{"compound": "SnSi3", "space_group": "P-4m2", "method": "PBEsol", "lowest ω_opt(Γ) (< 0 if imaginary) [1/cm]": 89.20, "lattice thermal conductivity (κ_xx + κ_yy + κ_zz)/3 at 300 K [W/m·K]": 49.70, "lattice thermal conductivity perpendicular to the c axis at 300 K [W/m·K]": 54.96, "lattice thermal conductivity parallel to c (300 K) [W/m·K]": 39.17, "lattice thermal conductivity (κ_xx + κ_yy + κ_zz)/3 at 300 K with one isotope per element [W/m·K]": 55.31}
{"compound": "HfWS2Se2", "space_group": "C2/m", "method": "rVV10", "lowest ω_opt(Γ) (< 0 if imaginary) [1/cm]": 57.35}
{"compound": "Ta3Pd2", "space_group": "I4/mmm", "system": "(001) in-plane biaxial strain of +1%", "method": "r2SCAN", "lowest ω_opt(Γ) (< 0 if imaginary) [1/cm]": 98.19}
{"compound": "IrRhZnGa", "space_group": "F-43m", "method": "PET-OMAD-S (machine-learned potential)", "lowest ω_opt(Γ) (< 0 if imaginary) [1/cm]": 161.2}
{"compound": "TlInMo2O8", "space_group": "P-3m1", "method": "LDA", "lowest ω_opt(Γ) (< 0 if imaginary) [1/cm]": -57.67}
{"compound": "Mn2SnS4", "space_group": "Cmmm", "system": "[010]–[100] shear strain: +1.5%", "method": "PBEsol", "lowest ω_opt(Γ) (< 0 if imaginary) [1/cm]": 69.58}
{"compound": "Cu2ZnCl4", "space_group": "I-42m", "method": "HSE06", "lowest ω_opt(Γ) (< 0 if imaginary) [1/cm]": 43.92}
{"compound": "ZrPt2Ag", "space_group": "P4/mmm", "method": "PBEsol", "lowest ω_opt(Γ) (< 0 if imaginary) [1/cm]": 101.7}